r2SCAN on HSE06 geometries predicts that Y on Al's site next to a vacancy of Al in wurtzite AlN (space group P63mc) (charge 0, spin 3/2, about Cs symmetry, nucleus: N with 3 Al at 1.87 to 1.90 Å and 1 Y at 2.61 Å, 3.46 Å from the atom with the most spin) (remark: in a test radical the isotropic part was over 25% off the all-electron value) has an a_iso(¹⁴N) of 7.80 MHz and a nitrogen-14 anisotropic hyperfine parameter (A∥ − a)/2 of 3.91 MHz.